Computed values

Calculations on VMnO3 (Cc) with r²SCAN yield a maximum atomic magnetic moment μ_max of 3.35 Bohr magnetons, a magnetic polarization J of 0.00 T and an energy advantage of parallel spin alignment over the best alternative arrangement of -14 meV per magnetic atom.
With r²SCAN, we obtain for FePrO4 (P2/c) (remark: 4f moments left out) a maximum atomic magnetic moment μ_max of 2.17 Bohr magnetons, a magnetic polarization J of 0.00 T and an energy advantage of parallel spin alignment over the best alternative arrangement of -55.4 meV per magnetic atom.